DFT-PBE run on CdZnO2 (space group Pmc21), +3% uniaxial strain along [001] finished: strain energy per atom = 3.960 meV/atom, applied uniaxial stress (σ > 0 for tension) = 3.136 GPa
PET-MAD-S 1.6 (machine-learned potential) run on SnGeTe₂ (space group C2/m, #12), +0.75% (100) biaxial strain finished: strain energy per atom = 0.558 meV/atom, direction-averaged in-plane stress σip (positive for tension) = 0.391 GPa
SevenNet-l3i5 (machine-learned potential) run on CoPd2Si6 (space group P-3m1) (remark: doubtful: it relaxed to a cell whose proportions differ from the given one's by over 8%; without LO-TO splitting) finished: highest Γ-point phonon frequency = 382 cm⁻¹
DFT-r2SCAN run on NaBiZr₂O₆ (space group R3, #146), +1% (101̄0) biaxial strain (remark: without LO-TO splitting) finished: highest Γ-point phonon frequency = 768 cm⁻¹